Calculated properties

We ran r2SCAN meta-GGA on tetragonal Ba-Ag-Ga-Al compound Ba<sub>2</sub>Ag<sub>3</sub>GaAl<sub>4</sub> [P-4m2, No. 115] and found that its shear modulus is 24.4 GPa, its modulus of elasticity is 63.8 GPa, its ν is 0.31, its volumetric mass density is 5.49 g/cm3, its K is 55.8 GPa and its universal anisotropy index A^U is 0.73. When orthorhombic Ni<sub>3</sub>OF<sub>5</sub> [Amm2, No. 38] is calculated with r2SCAN+U, the shear modulus is 43.7 GPa, the modulus of elasticity is 117 GPa, the ν is 0.34, the volumetric mass density is 4.81 g/cm3, the K is 122 GPa and the universal anisotropy index A^U is 3.0. When hexagonal LaRh<sub>6</sub>Ge<sub>4</sub> (lanthanum rhodium germanide) [P-6m2, No. 187] is calculated with r2SCAN meta-GGA, the shear modulus is 82.4 GPa, the modulus of elasticity is 216 GPa, the ν is 0.31, the volumetric mass density is 10 g/cm3, the K is 190 GPa and the universal anisotropy index A^U is 0.09. When YMg2Al9 [R-3m] is calculated with r2SCAN meta-GGA, the shear modulus is 33.6 GPa, the modulus of elasticity is 87.7 GPa, the ν is 0.31, the volumetric mass density is 2.83 g/cm3, the K is 75.5 GPa and the universal anisotropy index A^U is 0.08. We ran r2SCAN+rVV10 on triclinic MoTe<sub>4</sub>Br [P-1, No. 2] and found that its shear modulus is 11.3 GPa, its modulus of elasticity is 29.3 GPa, its ν is 0.30, its volumetric mass density is 6.22 g/cm3, its K is 21.1 GPa and its universal anisotropy index A^U is 4.6. When orthorhombic La<sub>2</sub>AlSi (lanthanum aluminum silicide) [Amm2, No. 38] is calculated with r2SCAN meta-GGA, the shear modulus is 36.8 GPa, the modulus of elasticity is 90.9 GPa, the ν is 0.24, the volumetric mass density is 4.99 g/cm3, the K is 57.3 GPa and the universal anisotropy index A^U is 0.47. When Zr4Ir7Sn6 [Im-3m] is calculated with r2SCAN meta-GGA, the shear modulus is 90.2 GPa, the modulus of elasticity is 233 GPa, the ν is 0.29, the volumetric mass density is 12.8 g/cm3, the K is 185 GPa and the universal anisotropy index A^U is 0.01. We ran r2SCAN meta-GGA on Hf2GeC [P63/mmc] and found that its shear modulus is 103 GPa, its modulus of elasticity is 257 GPa, its ν is 0.24, its volumetric mass density is 11.6 g/cm3, its K is 165 GPa and its universal anisotropy index A^U is 0.09. We ran r2SCAN+rVV10 on tetragonal AgGaSnSe<sub>4</sub> (silver gallium tin selenide) [I-4, No. 82] and found that its shear modulus is 15.9 GPa, its modulus of elasticity is 41.4 GPa, its ν is 0.30, its volumetric mass density is 5.44 g/cm3, its K is 34.2 GPa and its universal anisotropy index A^U is 1.3. In the lab, AgGaSnSe4 (tetragonal) shows a density of 5.419 g/cm³ (calculated from X-ray cell). We ran r2SCAN meta-GGA on orthorhombic Y<sub>2</sub>NiIrSi<sub>4</sub> (yttrium nickel iridium silicide) [Amm2, No. 38] and found that its shear modulus is 56.2 GPa, its modulus of elasticity is 148 GPa, its ν is 0.32, its volumetric mass density is 6.60 g/cm3, its K is 132 GPa and its universal anisotropy index A^U is 0.39. We ran r2SCAN meta-GGA on tetragonal Y-Pt compound Y<sub>4</sub>Pt [I4/m, No. 87] and found that its shear modulus is 22.7 GPa, its modulus of elasticity is 59.6 GPa, its ν is 0.31, its volumetric mass density is 6.40 g/cm3, its K is 52.3 GPa and its universal anisotropy index A^U is 3.6. We ran r2SCAN meta-GGA on tetragonal Li<sub>3</sub>BiO<sub>4</sub> (lithium bismuth oxide) [P4<sub>2</sub>/mnm, No. 136] and found that its shear modulus is 60.7 GPa, its modulus of elasticity is 149 GPa, its ν is 0.23, its volumetric mass density is 6.08 g/cm3, its K is 88.6 GPa and its universal anisotropy index A^U is 1.5. We ran r2SCAN+rVV10 on monoclinic tartaric acid [P2<sub>1</sub>, No. 4] and found that its shear modulus is 14.6 GPa, its modulus of elasticity is 36.6 GPa, its ν is 0.25, its volumetric mass density is 1.88 g/cm3, its K is 19.4 GPa and its universal anisotropy index A^U is 2.4. We ran r2SCAN+rVV10 on Pd4Te3Br4 [P-1] and found that its shear modulus is 9.8 GPa, its modulus of elasticity is 25.9 GPa, its ν is 0.32, its volumetric mass density is 6.33 g/cm3, its K is 22.0 GPa and its universal anisotropy index A^U is 2.1. When hexagonal beryllium sulfide [P6<sub>3</sub>mc, No. 186] is calculated with r2SCAN meta-GGA, the shear modulus is 69.9 GPa, the modulus of elasticity is 169 GPa, the ν is 0.21, the volumetric mass density is 2.36 g/cm3, the K is 97.3 GPa and the universal anisotropy index A^U is 0.09. Measurements on BeS (F-43m) find a bulk modulus of 105 GPa. Measurements on BeS (ZnS type, F-43m) find a density of 2.36 g/cm³. When rhombohedral TaNb<sub>2</sub>C<sub>2</sub> (tantalum niobium carbide) [R-3m, No. 166] is calculated with r2SCAN meta-GGA, the shear modulus is 148 GPa, the modulus of elasticity is 373 GPa, the ν is 0.26, the volumetric mass density is 10.1 g/cm3, the K is 264 GPa and the universal anisotropy index A^U is 0.45.